Experimentally, SiO2 (phase not stated) has an electron affinity of 0.9 eV.
Task: estimate the r²SCAN result for a monoclinic silicon(IV) oxide(010) slab (C2/m, #12) (outermost layer O, subsurface 2 Si, from the bulk band edges).
Answer: electron affinity χ 2.06 eV